Calculated properties

* Mg5CdTeS2Se3 [#25]: HISS (remark: doubtful: it includes the strain energy of another functional's geometry) ΔE_mix vs. Pmm2 Mg5CdS3Se3 and Pmm2 Mg5CdTe3Se3 24.19 meV/atom